DFT results

- gas-phase ligand-exchange TS for SnCl2 + SiH2I2 → SnClI + SiH2ClI, singlet pathway: ωB97X-D3(BJ) length of the forming Si–Cl bond 2.32 Å, Mayer bond order of the forming Si-Cl bond 0.68